Computed values

* orthorhombic gadolinium scandate (Imma): r²SCAN O 2p orbital occupancy per atom 4.9, occupied O 2p band centre relative to the VBM -1.95 eV
* BaCe2FeS5 (I4/mcm): r²SCAN m_e* 4.80 m_0
* monoclinic MnBaB2O5 (P21/c): r²SCAN+U Pugh ratio (K/G) 2.24, longitudinal wave speed c_L 5.42 km/s, sound velocity v_T (shear mode) 2.86 km/s, Debye velocity 3.20 km/s, Debye characteristic temperature 405 K, κ_L,min 1.1 W/(m·K)
* hexagonal actinium silver oxide AcAgO2 (P63/mmc): r²SCAN dE_g/dP 25.3 meV/GPa, calculated derivative of the band gap with respect to ln V -2.28 eV, calculated logarithmic volume derivative of the minimum direct bandgap -3.77 eV, bulk modulus of elasticity 90.1 GPa
* tetragonal barium palladium copper antimonide BaPdCuSb2 (P4/nmm): r²SCAN V_zz at the Ba nucleus 3.72 ×10²¹ V/m², quadrupole asymmetry parameter for barium 0.00, modulus of the barium nuclear quadrupole coupling e²Qq/h 21.2 MHz, highest ν_NQR(Ba) 10.6 MHz, V_zz at the Pd nucleus -3.69 ×10²¹ V/m², quadrupole asymmetry parameter for palladium 0.00
* triclinic lithium nickel oxide Li4Ni5O10 (P-1): r²SCAN+U valence-band separation E_v1 − E_v2 within the VBM spin channel 0.03 eV
* rhombohedral BaSrNiCu intermetallic (R3m): r²SCAN+rVV10 single-crystal elastic constant C11 55.4 GPa, single-crystal elastic constant C12 21.3 GPa, single-crystal elastic constant C13 9.0 GPa, single-crystal elastic constant C33 34.0 GPa, single-crystal elastic constant C44 3.5 GPa, single-crystal elastic constant C14 1.5 GPa
* monoclinic lithium beryllium gallium chloride LiBeGaCl4 (P21/m): r²SCAN+rVV10 electron effective mass along a direction 9° from the reciprocal axis c* 0.77 m_0, electron mass parallel to the b-axis 1.0 m_0, electron m* at 9° relative to the a axis 2.6 m_0
* orthorhombic copper indium neptunium selenide CuInNpSe3 (Cmcm): r²SCAN+rVV10 valence-band separation E_v1 − E_v2 within the VBM spin channel 0.31 eV
* Ca6Au5Ge (Cmmm): r²SCAN bare plasma frequency ω_pl 4.33 eV, Fermi-surface rms average of v_F 6.01 ×10⁵ m/s, figure of merit ρ_0λ 17.0 ×10⁻¹⁶ Ω m², minimum plasma frequency 4.22 eV, maximum plasma energy ħω_p 4.53 eV, electrical resistivity times electron mean free path (ρ·λ) for transport along the best axis 15.9 ×10⁻¹⁶ Ω m²
* monoclinic Eu4B4O11F2 (C2/c): r²SCAN magnetization M 1.14 μB/atom
* tetragonal scandium nickel carbide Sc2Ni6C (P4/mmm): r²SCAN imaginary part of the interband dielectric function at 3 eV 14, imaginary part of the interband dielectric function at 5 eV 8.9